Computed values

When Rb5AlO4 (Pbca, No. 61) is calculated with Boltzmann equation in r²SCAN, the relative coherence contribution to the lattice thermal conductivity at room temperature (r2SCAN) is 45 % and the mean relative phonon linewidth at room temperature (r2SCAN) is 5.0 %.

When Tl2Ag2HgZn3As4Se12 (P1, No. 1) is calculated with Boltzmann equation in r²SCAN, the relative coherence contribution to the lattice thermal conductivity at room temperature (r2SCAN) is 52 %, the κL,max/κL,min at room temperature (r2SCAN, BTE) is 1.07, the κ_lat along the lowest-conductivity axis (T = 300 K, BTE, r²SCAN) is 0.28 W m-1 K-1, the mean relative phonon linewidth at room temperature (r2SCAN) is 4.9 % and the isotropic average of the lattice thermal conductivity tensor at room temperature (Boltzmann transport, r2SCAN meta-GGA) is 0.29 W m-1 K-1.

We ran Boltzmann equation in r²SCAN on Ag2SiO3 (P21/c) and found that its relative coherence contribution to the lattice thermal conductivity at room temperature (r2SCAN) is 31 %, its κL,max/κL,min at room temperature (r2SCAN, BTE) is 2.84, its κ_lat along the lowest-conductivity axis (T = 300 K, BTE, r²SCAN) is 0.68 W m-1 K-1, its mean relative phonon linewidth at room temperature (r2SCAN) is 4.8 % and its isotropic average of the lattice thermal conductivity tensor at room temperature (Boltzmann transport, r2SCAN meta-GGA) is 1.36 W m-1 K-1.

When Cu2InAlSe3S (P1, No. 1) is calculated with Boltzmann equation in r²SCAN, the relative coherence contribution to the lattice thermal conductivity at room temperature (r2SCAN) is 2.00 %, the κL,max/κL,min at room temperature (r2SCAN, BTE) is 1.10, the κ_lat along the lowest-conductivity axis (T = 300 K, BTE, r²SCAN) is 4.73 W m-1 K-1, the mean relative phonon linewidth at room temperature (r2SCAN) is 2.8 % and the isotropic average of the lattice thermal conductivity tensor at room temperature (Boltzmann transport, r2SCAN meta-GGA) is 4.96 W m-1 K-1.